GaRh2Zr2 (Immm, #71); DFT-r2SCAN; average partial charge on zirconium by Bader partitioning: 1.56 e; average partial charge on rhodium by Bader partitioning: -1.54 e; average partial charge on gallium by Bader partitioning: -0.05 e